compound & case & theory & remark & result \\
\hline
amorphous InGaZnO4 (cooled at 270 K/ps) & O atom (neighbours Ga at 1.78 Å (which has 4 O), Zn at 1.94 Å (4 O), Zn at 2.00 Å (3 O); 2.73 Å from the defect) at an O vacancy holding one H (charge +1; as H on metal; the missing O was bonded to 1 In, 1 Ga and 2 Zn; nearest metals Zn at 1.6 Å, In at 2.2 Å, Zn at 2.6 Å, Ga at 3.1 Å and In at 3.4 Å) & r²SCAN ΔSCF & not checked against measurements; a learned potential made the glass; includes a lasting rearrangement of the glass; without the cell's charged background, about 0.2 eV higher per unit of positive charge & core-level O 1s binding-energy shift (relative to its element's mean in the defect-free film) -0.17 eV \\
a-SiO$_2$ slab with 4.1 surface OH per nm² & tetrakis(ethylmethylamido)hafnium adsorbed on a full inhibitor layer of trimethoxy(propyl)silane (bound by Si(nPr)(OMe)3 + H* → SiC5H13O2* + CH4O; 2.8 per nm²), less one molecule per cell,, 1.45 nm² surface unit cell & optB88-vdW//r²SCAN+rVV10 & not checked against measurements; crowded by its periodic images; one patch of a glass that a learned potential made; the slab has a lower form & molecular adsorption energy (negative if bound) -1.64 eV \\